DFT results

Task: estimate the DD-PBE0 on HSE06 geometries result for Sr on Hf's site next to interstitial Li in monoclinic HfO2 [P21/c] (charge 0, spin 1/2, about C1 symmetry, nucleus: O with 3 Hf at 2.03 to 2.13 Å, 2.77 Å from the atom with the most spin) (remark: this charge is never the stable one; the sign means little, as η is near 1).
Answer: ¹⁷O NQCC -0.69 MHz

Q: What does rev-vdW-DF2 give for breakdown of CHCC already adsorbed on Al-terminated NiAl(100) into CHC* and adsorbed C (remark: this method missed its lab check; a much lower path may exist)?
A: The Ea from the adsorbed reactant is 2.08 eV.

Q: What does BEEF-vdW on rev-vdW-DF2 geometries give for an ordered monolayer of the silanetriol C10H7F17O3Si (O-H* + R-Si(OH)3 → O-Si(OH)2R* + H2O, R = 1H,1H,2H,2H-perfluorodecyl) on hydroxylated rutile SnO2(110), with 4.7 terminal OH and 4.7 bridging OH per nm² (molecules packed at 2.33 per nm², 1 to a cell) (remark: this kind of calculation missed its lab check; sensitive to the slab's thickness; such changes were mostly too negative; the silanes aren't cross-linked)?
A: The change in work function after coating, taken as the vacuum-level step with band bending neglected is 1.36 eV.

Task: estimate the r2SCAN with HSE06 band edges result for a substitutional cadmium impurity at the scandium site in ordered Sc0.125Al0.875N [Cm, No. 8] (chemically ordered alloy, elemental reservoirs (Δμi = 0 for all species)) (remark: not checked against measurements).
Answer: formation energy for EF in the middle of the band gap 5.12 eV and most stable charge state with the Fermi level at midgap -1 e

Task: estimate the r²SCAN result for an O atom (bonded to 1 In and 2 Ga; 2.90 Å from the defect) at an O vacancy (charge 0; the missing O was bonded to 2 Ga and 1 Zn; nearest metals Ga at 1.5 Å, Zn at 1.8 Å, In at 2.5 Å, Ga at 3.0 Å and Zn at 3.2 Å) in amorphous oxide with a metal composition of In:Ga:Zn = 2:3:1 (remark: such values missed their lab check; a learned potential made the glass).
Answer: ¹⁷O quadrupolar coupling constant C_Q 5.79 MHz and asymmetry ηQ of the quadrupole coupling tensor 0.37

Q: What does PBEsol on HSE06 geometries give for a pair made of a hydrogen interstitial and a substitutional carbon impurity at the nitrogen site in h-boron nitride [P63/mmc, No. 194] (at the measured lattice, charge -1, spin 1/2, about C3v symmetry, nucleus: N with 3 B at 1.44 to 1.45 Å, 5.16 Å from the atom with the most spin, mean of 3 alike) (remark: this charge is never the stable one)?
A: The isotropic part of the nitrogen-14 hyperfine tensor is 1.13 MHz, the ¹⁴N dipolar HFCC A_dip (A∥ = A_iso + 2A_dip) is 0.11 MHz, the ¹⁴N nuclear quadrupole coupling constant is 0.13 MHz and the integrated spin magnetization in the atom's Voronoi volume is 0.004 electrons.

Task: estimate the HSE06 on r2SCAN geometries result for an O atom (bonded to 4 In; 3.82 Å from the defect) at an O vacancy holding two H (charge +2; as one H on metal and a hydroxyl; the missing O was bonded to 2 In and 2 Zn; nearest metals In at 2.1 Å, In at 2.1 Å, Zn at 2.2 Å, Zn at 2.5 Å and Ga at 3.4 Å) in amorphous phase of InGaZnO4 (3 K/ps quench) (remark: such values missed their lab check; a learned potential made the glass; the sign means little, as η is near 1).
Answer: ¹⁷O quadrupolar coupling constant C_Q 1.20 MHz

Task: estimate the HSE06 on r2SCAN geometries result for a Ga atom (bonded to 4 O; 3.85 Å from the defect) (the lower in coupling of 2 such) at an O vacancy holding two H (charge +2; as one H on metal and a hydroxyl; the missing O was bonded to 2 Ga and 1 Zn; nearest metals Zn at 1.7 Å, Ga at 1.8 Å, Ga at 3.0 Å, Ga at 3.1 Å and Ga at 3.6 Å) in amorphous Ga-Zn oxide (Ga:Zn = 1:1) (remark: such values missed their lab check; a learned potential made the glass; includes a lasting rearrangement of the glass; the sign means little, as η is near 1).
Answer: C_Q(⁷¹Ga) 8.7 MHz

Task: estimate the PBEsol on r2SCAN geometries result for a substitutional gallium impurity at the tantalum site in TaN (tantalum(III) nitride) [P-62m, No. 189] (most stable of the symmetry-inequivalent sites) (remark: not checked against measurements; may not be converged with the cell's size).
Answer: defect formation energy of dissolved Ga, chemical potentials fixed by bulk Ga and bulk Ta 3.09 eV

Q: What does rev-vdW-DF2//r2SCAN+rVV10 give for the reaction O-Si(OEt)3* + O → O-Si(OEt)2(OCHMe)* + OH (hydrogen abstraction by a radical; following O-H* + Si(OEt)4 → O-Si(OEt)3* + EtOH; the grafted Si is bonded to one O of the surface) on α-cristobalite SiO2(101) with 4.9 single silanols per nm² (1.63 nm² cell) (remark: not checked against measurements)?
A: The E_rxn (non-interacting reactants to non-interacting products) is -0.34 eV, the ΔE_rxn from separated reactants to products still adsorbed on the surface is -0.56 eV and the desorption energy E_des of the gaseous product is 0.22 eV.

Task: estimate the rev-vdW-DF2//r2SCAN+rVV10 result for the etch step (*Si)2CF2 + F(g) → (*Si)CF3 + *Si• (F• breaking the C-Si back bond, from the C side; once the site has reacted with 1 F2; C in place of the reacting Si atom) on F-terminated Si(100)-(2×1), one F per dimer atom (periodic surface cell, 1.18 nm² in area) (remark: not checked against measurements; its electronic state is in doubt).
Answer: reaction energy relative to the separated reactants -2.84 eV

Task: estimate the PBEsol on HSE06 geometries result for substitutional tungsten in diamond (carbon) (charge +1, spin 1/2, about D2d symmetry, nucleus: C with 4 C at 1.52 to 1.55 Å, 3.94 Å from the atom with the most spin, mean of 8 alike).
Answer: isotropic ¹³C hyperfine coupling constant 2.39 MHz, axial component b of the carbon-13 hyperfine tensor (A∥ = a + 2b) 0.60 MHz and integrated spin magnetization in the atom's Voronoi volume 0.003 electrons

Task: estimate the rev-vdW-DF2 on r2SCAN+rVV10 geometries result for one N2 molecule in amorphous Na2Si2O5 (at one cell's bottleneck, in a ring of 2 Na, 3 Si and 5 O atoms, centred 1.27 Å from the nearest atom of the undisturbed glass, closest contact N to Na 2.46 Å) (remark: not checked against measurements; a learned potential made the glass; bonds of the glass change; a lower path may be missing).
Answer: activation energy for permeation, from the gas phase to the top of the easiest path through the glass 1.53 eV and percolation barrier for diffusion through the glass, measured from the deepest site 1.12 eV

Task: estimate the r²SCAN result for a pair made of an oxygen interstitial and a substitutional sulfur impurity at the carbon site in 4H-carborundum (4H structure, charge state 0, at the carbon site coordinated by 4 silicon atoms at 1.89 Å) (remark: such values missed their lab check; the frozen core may make Si's shifts 10 to 20% too large).
Answer: initial-state chemical shift of the Si 2p binding energy with respect to the defect-free host, averaged over 2 atoms located 4.3 Å from the center of the defect -0.36 eV

Q: What does RPBE//r2SCAN+rVV10 give for the reaction B2H6(g) → BH3* + BH3(g) (dissociative adsorption; one BH3 stays on the B atom) at the two atoms of one dimer (bare Ge and bare B) on otherwise H-covered Ge(001)-2×1 (2.56 nm² cell) (remark: r2SCAN+rVV10 missed its lab check on barriers; a higher saddle may lie on the way; no saddle was found)?
A: The reaction barrier referenced to the starting point of the path is 0.33 eV.

Task: estimate the DD-r2SCAN result for a pair made of a substitutional silicon impurity at the yttrium site and a substitutional hafnium impurity at the yttrium site in cubic yttrium sesquioxide (minimum-energy configuration at every charge state) (remark: the pair may not be bound; not checked against measurements).
Answer: lowest diagonal component of the elastic dipole tensor in its principal axes, for charge state +2 and a Fermi level at the valence band edge (positive if it swells the crystal) -22.3 eV, intermediate principal value of the elastic dipole tensor (positive = expansive) for charge state +2, Fermi level at the VBM -20.3 eV and P1 in the +2 charge state for EF = Ev (elastic dipole principal values ordered P1 ≥ P2 ≥ P3, positive for dilatation of the crystal) -15.2 eV

Task: estimate the HSE06 result for an O-vacancy complex with 2 N in place of 2 neighboring O, near the interface between amorphous SiO2 and the amorphous InGaZnO4 beneath it (depth in a-SiO2 = 1.6 Å, relative to interface 1) (remark: one site in one model; a lower electronic state wasn't relaxed; includes a wider rearrangement of the stack; an unsure charge correction; not checked against measurements).
Answer: ΔE of passivation exchanging atoms with molecular N2 and O2 (negative means exothermic), EF = midgap of amorphous InGaZnO4 8.26 eV

Q: What does HSE06 on r2SCAN geometries give for an O atom (bonded to 3 Ga; 3.66 Å from the defect) at interstitial H (charge -1; as a hydroxyl; nearest metals Ga at 2.3 Å, Zn at 2.5 Å, Ga at 2.7 Å, Zn at 2.8 Å and Ga at 2.9 Å) in amorphous Ga-Zn oxide (Ga:Zn = 2:1) (remark: such values missed their lab check; a learned potential made the glass; metals trap two of the electrons)?
A: The ¹⁷O quadrupolar coupling constant C_Q is 4.06 MHz.

Q: What does r²SCAN give for antisite aluminum on the nitrogen sublattice in w-aluminium nitride (total magnetic moment 2 μB for q = +2 and 3 μB for q = +1) (remark: such values missed their lab check)?
A: The full width at half maximum of the emission band at 0 K for electron capture at charge +2 is 0.47 eV and the emission linewidth at 0 K for hole capture by the +1 charge state is 0.40 eV.

Q: What does PBEsol on HSE06 geometries give for a pair made of a substitutional magnesium impurity at the gallium site and a substitutional cadmium impurity at the gallium site in wurtzite gallium mononitride [P63mc, No. 186] (defect charge 0, total spin 1, approximate point group Cs)?
A: The sum of Cd atomic spin populations is 0.07 electrons, the sum of Ga atomic spin populations is 0.01 electrons, the sum of Mg atomic spin populations is 0.01 electrons and the sum of N atomic spin populations is 1.91 electrons.

Q: What does RPBE on r2SCAN geometries give for calcium diffusing by the vacancy mechanism in PtAl2 (platinum dialuminide) [Fm-3m, No. 225] (Al-site species + V_Al pair, chemical-potential range cut off by elemental precipitation or spontaneous vacancies, stability against other compounds not imposed) (remark: the same calculation in r2SCAN missed its lab check; diffusion in real samples may be far faster)?
A: The Pt-rich activation energy for diffusion via equilibrium vacancies is 1.08 eV and the Al-rich activation energy for diffusion via equilibrium vacancies is 2.40 eV.

Q: What does HSE06 ΔSCF on HSE06+D3(BJ) geometries give for a W atom (bonded to 1 H at 1.86 Å and 5 Se at 2.47 to 2.57 Å; bonded to the added H; 3.2 Å into the monolayer WSe2 from the other interface) at a Se vacancy with added 2 H (charge 0; 2.0 Å into the monolayer WSe2 from the interface) in a stack of 1L WSe2 covered by amorphous HfO2 (remark: atoms' shifts narrowly missed their lab check; one small model of the interface)?
A: The W 4f core-level shift from the average line within undefected single-layer WSe2 is 0.16 eV.

Q: What does rev-vdW-DF2 give for an ordered monolayer of the carboxylic acid C7H6O2 (R-COOH → RCOO* + ½ H2, R = phenyl) on unmodified aluminum (111) (molecules packed at 4.84 per nm², 2 to a cell) (remark: not checked against measurements; a thicker slab binds a little more weakly)?
A: The average reaction energy per adsorbate (uncoated surface and gas as reference, negative = favourable) is -2.14 eV and the ΔE_rxn per unit area (vs uncoated surface + gas, negative if exothermic) is -10.4 eV/nm².

Task: estimate the r²SCAN result for a Zn atom (neighbours O at 1.91, 1.92, 2.11 and 2.13 Å; nearest metal Ga at 2.88 Å; 3.93 Å from the defect) at an O vacancy (charge +2; the missing O was bonded to 1 In, 1 Ga and 2 Zn; nearest metals Zn at 2.2 Å, Ga at 2.3 Å, Zn at 2.4 Å, In at 2.6 Å and Zn at 3.4 Å) in amorphous oxide with a metal composition of In:Ga:Zn = 2:1:3 (remark: such values missed their lab check; a learned potential made the glass).
Answer: ⁶⁷Zn NQCC (C_Q) 31.7 MHz and asymmetry ηQ of the quadrupole coupling tensor 0.57